Calculated properties

- rhombohedral Al2As7BGa4 in R3m: r2SCAN computed smallest direct gap 0.280 eV
- rhombohedral CdRhScZn3 in R3m: AM05 hole conductivity effective mass (directional harmonic mean) 0.149 m₀
- tetragonal GeSi3Sn2 in I-4m2, under biaxial strain of +3% in the (001) plane: r2SCAN lowest optical phonon frequency at Γ (imaginary shown as negative) 71.62 cm^-1, lattice thermal conductivity at 300 K, averaged over x, y and z 47.38 W m-1 K-1, κ_lat ⊥ c at 300 K 53.34 W m-1 K-1, isotopically pure lattice thermal conductivity κ_pure at 300 K, averaged over x, y and z 63.13 W m-1 K-1
- monoclinic C3GeSi3Sn in Pm: PET-OMAD-S (machine-learned potential) (remark: without LO-TO splitting) highest phonon wavenumber at q = 0 (without LO–TO splitting) 793 cm^-1